Simulation summary

[LAK] O6 Pb1 Ru1 Te1 (P312): average electron effective mass = 2.02 mₑ
[DFT-PBEsol] Cs2PdSe2 (Immm) (remark: doubtful): average electron effective mass = 0.96 mₑ
[TASK] F5 Mo1 Na2 (P4/mmm) (remark: not the ground state; doubtful): average electron effective mass = 0.77 mₑ
[DFT-r2SCAN] LuAlTa2O8 (P2/m) (remark: doubtful): average electron effective mass = 0.95 mₑ
[MVS] Cs1 Se1 Te1 Y1 (R3m): average electron effective mass = 0.55 mₑ
[TASK] Ba3 Cu2 Mg2 P4 (P-3m1): average electron effective mass = 0.72 mₑ
[DFT-HSE06] Cd1 Ga1 In1 Se2 Te2 (C2): average electron effective mass = 0.16 mₑ
[r2SCAN+rVV10] Ba1 Ga1 In1 S4 (P4/nbm): average electron effective mass = 0.42 mₑ
[DFT-r2SCAN] H6 Ir1 Na1 Zn1 (F-43m): average electron effective mass = 0.65 mₑ
[TASK] Mg1 O3 P1 (R-3): average electron effective mass = 0.86 mₑ
[r2SCAN+rVV10] Br1 H4 I1 Rb6 (C2/m): average electron effective mass = 0.49 mₑ
[r2SCAN+rVV10] In2PbGeI4Br2 (Cm): average electron effective mass = 0.60 mₑ